First-principles data

Within r2SCAN meta-GGA, YFe4Ni8 (I4/mmm) is found to have a ⟨V_Bader⟩(Y) of 13.8 Å3, a ⟨V_Bader⟩(Fe) of 11.2 Å3 and a ⟨V_Bader⟩(Ni) of 12.8 Å3.
Within r2SCAN meta-GGA, Sn2CuNiY (No. 119) is found to have a ⟨V_Bader⟩(Y) of 17.5 Å3, a ⟨V_Bader⟩(Ni) of 16.5 Å3, a ⟨V_Bader⟩(Cu) of 15.9 Å3 and a ⟨V_Bader⟩(Sn) of 24.9 Å3.
Within r2SCAN meta-GGA, ZrPuB4 (No. 191) is found to have a ⟨V_Bader⟩(Pu) of 17.4 Å3, a ⟨V_Bader⟩(Zr) of 11.7 Å3 and a ⟨V_Bader⟩(B) of 9.4 Å3.
Within r2SCAN meta-GGA, Cu4YP2 (No. 136) is found to have a ⟨V_Bader⟩(Y) of 14.1 Å3, a ⟨V_Bader⟩(Cu) of 12.0 Å3 and a ⟨V_Bader⟩(P) of 18.0 Å3.
CsTlF2 (C2/m) was studied in r2SCAN meta-GGA, where its ⟨V_Bader⟩(Cs) equals 35.0 Å3, its ⟨V_Bader⟩(Tl) equals 31.6 Å3 and its ⟨V_Bader⟩(F) equals 16.8 Å3.
In3Rh4Mg (No. 139) was studied in r2SCAN meta-GGA, where its ⟨V_Bader⟩(Mg) equals 5.3 Å3, its ⟨V_Bader⟩(Rh) equals 19.4 Å3 and its ⟨V_Bader⟩(In) equals 15.1 Å3.
CrTi8Sb2 (No. 71) was studied in r2SCAN meta-GGA, where its ⟨V_Bader⟩(Ti) equals 13.8 Å3, its ⟨V_Bader⟩(Cr) equals 20.3 Å3 and its ⟨V_Bader⟩(Sb) equals 30.1 Å3.
Zn2Ni9Ca (No. 127) was studied in r2SCAN meta-GGA, where its ⟨V_Bader⟩(Ca) equals 12.2 Å3, its ⟨V_Bader⟩(Ni) equals 12.5 Å3 and its ⟨V_Bader⟩(Zn) equals 12.7 Å3.